crystal; symmetry; system; method; remark; work function Φ [eV]
tetragonal Rh5Pt3; P4/mmm, #123; (110) facet, 7.7 Å thick film; DFT (r2SCAN); -; 5.35
HfNbMn2; P4/mmm; (110) surface, 6.5 Å film; DFT-PBEsol; -; 4.46
tetragonal Nb5WMn4; P4/mmm, #123; (110) facet, 8.7 Å thick film; optB88-vdW; doubtful; 4.20
cubic YAuAgAl; F-43m, #216; (110) facet, 9.5 Å thick film; TASK; -; 3.18
monoclinic TaSn2S2Se4; C2/m, #12; sheet, 1 layer thick; HSE06+D3(BJ); -; 5.49
Ta4NbW5; P4/mmm; (110) surface, 9.1 Å film; DFT (r2SCAN); -; 4.82
MgIn2As2; -; (10-10) film, about 10 Å thick (on the ordered crystal's own axes), with Tl for the outermost In; DFT-PBEsol; -; 4.41
monoclinic FeNi4Al; C2/m, #12; (100) facet, 7.6 Å thick film; DFT (r2SCAN); doubtful; 4.39